Computed values

HSE06+MBD-FI (on r²SCAN+U+rVV10's structures, with its gain from restacking) gives Co3Si4O10Cl2 (space group C2/m) (scheme: MBD-FI, parts: layers) a HSE06+MBD-FI exfoliation energy of 11.0 meV Å⁻². DD-r²SCANH predicts that alpha-sodium metaaluminate has a calculated energy gap of 9.1 eV. DFT (r2SCAN) predicts that the (01-12) surface of Ti6Ru7Al (space group R-3) has a γ_surf of 3.1 J/m2. r²SCAN+rVV10 predicts that LiSnSi3P4 (space group C2/m) has a formation enthalpy of -0.3 eV/atom. r²SCAN+rVV10 gives BaLa3Ga4 (space group Pmmn) a largest atom-resolved magnetic moment of 0.06 μB, a spontaneous magnetization of 0.01 T and a Fermi-level spin polarization magnitude of 17 %. r²SCAN+rVV10 gives LaBiTiO6 (space group P312) a formation enthalpy of -2.6 eV/atom. DFT (r2SCAN) gives BaZnO2 (space group I-42d) a net spin moment of 0.0 Bohr magnetons per atom. DFT (r2SCAN) gives K5NbO5 (space group C2/c) a net spin moment of 0.0 Bohr magnetons per atom.